Q: What does rev-vdW-DF2//r²SCAN+rVV10 give for the removal of one surface atom as Nb(g) on initially clean Nb(110) after adsorption of 4.3 I atoms per nm² (cell area 0.92 nm²) (remark: not checked against measurements; an upper bound)?
A: The minimum removal energy over the sites sampled, any ligands coming from the surface is 8.54 eV.

Q: What does r²SCAN+rVV10 give for the removal of one surface atom as TiF4(g) on hydroxylated tetragonal SrTiO3(001) (SrO termination, reconstructed) with Sr-Sr bridging OH and lattice OH, after replacing 6.6 OH per nm² with F (cell area 1.21 nm²) (remark: not checked against measurements; an upper bound)?
A: The minimum removal energy over the sites sampled, any ligands coming from the surface is 8.74 eV.

Task: estimate the rev-vdW-DF2//r²SCAN+rVV10 result for the removal of one surface atom as H2O(g) on aminated m-HfO2(001) (3.8 μ-NH2/nm², 3.8 μ-OH/nm²) + 5.7 adsorbed HF/nm² (cell area 1.05 nm²) (remark: not checked against measurements; a rebuilt layer, which a real surface needn't reach; an upper bound; the starting surface has a lower form).
Answer: minimum removal energy over the sites sampled, any ligands coming from the surface 1.49 eV

Q: What does r²SCAN+rVV10 give for the removal of one surface atom as GaCl3(g) on GaN(0001) having three Ga–OH and one Ga–H2O per four top-layer Ga atoms, with 5.7 Ga–OH per nm² then converted to Ga–Cl (cell area 1.05 nm²) (remark: not checked against measurements; a rebuilt layer, which a real surface needn't reach; an upper bound; the polar slab has an unscreened field; the starting surface has a lower form)?
A: The minimum removal energy over the sites sampled, any ligands coming from the surface is 6.06 eV.